DFT results

PBEsol ΔSCF on r2SCAN+rVV10 geometries predicts that a surface O atom (bonded to 3 Ga; level with the adsorbate-free surface's top heavy atom) beside reacted Si2Cl6 (split into Cl4Si2 (on O) and 2 × Cl (on Ga)) on β-Ga2O3 (010) surface without adsorbates (coverage 0.73 per nm²) (remark: its lab check passed, but had no case like this; the surface is metastable, as it has a lower form; other products may be lower) has an O 1s binding energy (referenced to the vacuum level of the adsorbate-free surface, calibrated to one measured line) of 536.54 eV and an E_B(O 1s) − E_B(substrate O 1s) of 0.11 eV.
HSE06-D3(BJ) on r2SCAN+rVV10 geometries predicts that a bilayer of GaSe-type GaInSe2 (Se-In-Ga-Se from the bottom) on GaSe-type GaInSe2 (Se-Ga-In-Se from the bottom) sliding from AbbA BccB to AbbA CaaC stacking (sites lettered from the bottom, anions in capitals) (remark: not checked against measurements) has an electrostatic potential step change (top − bottom, in vacuum) of 10.8 mV and a switchable 2D polarisation (half the magnitude of the change in vertical dipole per unit area) of 0.048 pC/m.
ωB97X-D3(BJ) predicts that the gas-phase reaction of Al(CH3)2Cl with (CH3)3CNH2 to form Al((CH3)3CNH)(CH3)2 by proton transfer and HCl elimination has an Al–Cl bond distance (reacting bond, first reactant) of 2.11 Å, a MBO(Al–Cl) for the reacting bond in the first reactant of 1.14, a Hirshfeld charge of Al in the first reactant of 0.58 e, a reacting H-N bond distance in reactant 2 of 1.02 Å and a Mayer bond order of the reacting H-N bond in the second reactant of 0.99.
RPBE//rev-vdW-DF2 gives CH3CH2C(O)CHCCCH* + O* -> CH2CH2C(O)CHCCCH* + OH* on Ir (100) (remark: not checked against measurements) a reaction energy with each species adsorbed separately of -0.20 eV.
r2SCAN+rVV10 predicts that charge-compensated Al-doped tetragonal Hf0.25Zr0.75O2 (P42/nmc) with Al on 12.5% of cation sites and vacancies on 3.12% of O sites (stress-free, one quasi-random Zr21Hf7Al4O62 cell) (remark: this method missed its lab check; a more distorted form of the stress-free polar phase is lower; the tetragonal cell is distorted, and is tetragonal only on average) has a total energy relative to the ferroelectric orthorhombic phase (Pca21) of -63.4 meV per formula unit.
rev-vdW-DF2 on r2SCAN+rVV10 geometries gives one N2 molecule in B- and P-doped silica glass with B:P:Si = 3:2:14 (simulated as Si28B6P4O75) (at one cell's bottleneck, in a ring of 5 Si, 3 B, 2 P and 10 O atoms, centred 1.99 Å from the nearest atom of the undisturbed glass, closest contact N to B 2.56 Å) (remark: not checked against measurements; the glass is a bond-switching model) a permeation barrier (highest point on the lowest-barrier path through the glass, relative to the free gas) of 1.14 eV and a diffusion barrier (highest point on the lowest-barrier path through the glass, relative to the lowest-energy site) of 1.32 eV.
r2SCAN + transition-state theory with a kT/h prefactor predicts that an O vacancy near the SiO2/Si0.75Ge0.25(001) interface, with Si0.75Ge0.25 strained to Si (0.9 Å into the Si0.75Ge0.25 from interface 1, total charge 0, reaction: Si-Si + H2O → Si-OH + H-Si) (remark: one path at one site in one model; the bonds that change differ from those named; the reactants have a lower arrangement; not checked against measurements) has a decadic logarithm of the forward rate constant in 1/s, corrected for zero-point energy, at 125 °C of 9.2 and a decadic logarithm of the forward rate constant in 1/s, corrected for zero-point energy, at 400 °C of 11.0.
HSE06 ΔSCF on r2SCAN+rVV10 geometries gives an N atom (in C3H10NOSn; bonded to 2 C and Sn, and to Ga of the surface) of the adsorbed product of the step O-SnMe(NMe2)2* + H2O → O-SnMe(NMe2)(OH)* + HNMe2 (earlier: SnMe(NMe2)3 binds at O-H and loses NMe2 as HNMe2) on OH-terminated amorphous InGaZnO4 (6.9 OH nm⁻²) (coverage 0.86 per nm²) (remark: its lab check passed, but had no case like this; one small patch, and a learned potential made the glass; the surface is metastable, as it has a lower form; the product may have lower forms) a N 1s binding energy (referenced to the vacuum level of the adsorbate-free surface, calibrated to one measured line) of 404.04 eV.